Calculated properties

Compound, Symmetry, Case, Method, Remark, O 1s binding energy shift with respect to the corresponding site in the pristine bulk [eV], O 1s core-level binding energy shift relative to the average over O sites in the perfect crystal [eV], Initial-state O 1s binding-energy shift with respect to the corresponding site in the pristine crystal [eV], Core-hole screening component of the oxygen 1s XPS chemical shift vs. the same crystallographic site in the defect-free crystal [eV]
IGZO, P2/m, "vacancy-hafnium pair (VZn–HfIn), Ga and Zn ordered in rows, charge -1, on the In site with 6 O at 2.17 to 2.23 Å, atom: O with 1 Hf at 1.99 Å and 2 In at 2.10 to 2.11 Å, 2.0 Å from the defect", r²SCAN ΔSCF, such values missed their lab check, -0.90, -1.13, -1.02, 0.12